Formula; Case; Functional; Remark; Coverage-induced shift of the proposed path's energy maximum (vs. clean surface, gas-phase reference) [eV]
reaction Rh(CH2CHCHCH2)(Cp)* → Rh(Cp)* + CH2CHCHCH2* on Rh(111) precovered with 12.7 H per nm²; periodic surface cell of 1.57 square nanometres; r2SCAN+rVV10//rev-vdW-DF2; "the same calculation in rev-vdW-DF2 missed its lab check on clean surfaces' barriers; no saddle was found on the path; the slab's lower magnetic state isn't used; the clean surface's value is doubtful"; 2.08
splitting of an adsorbed H2 molecule into 2 H adatoms on Cl-precovered Ir(111), Cl coverage 7.8 nm⁻²; periodic surface cell of 1.03 square nanometres; RPBE//rev-vdW-DF2; "the search may have missed a lower arrangement of the layer; no saddle was found on the path; it binds differently on the clean surface; the clean surface's value is doubtful"; 0.08